Calculated properties

Compound & Space group & Functional & Bulk modulus [GPa] \\
\hline
In4GaPAs4 & Imm2 & SevenNet-0 (machine-learned potential) & 47 \\